Computed values

Crystal; System; Functional; Remark; Adsorption energy before reaction (negative if bound) [eV]; Energy of reaction, separated reactants to product [eV]
amorphous SiO2 with 1.4 free OH per nm²; ligand transfer O* + GeF4 → O-GeF3* + F*, which hands F to a top Si atom (originally bonded to 4 O), 1.45 nm² cell; r2SCAN+rVV10; "not checked against measurements; one patch of a glass that a learned potential made; the site is in a strained three-membered ring; the surface is metastable, as it has a lower form"; -0.68; -2.14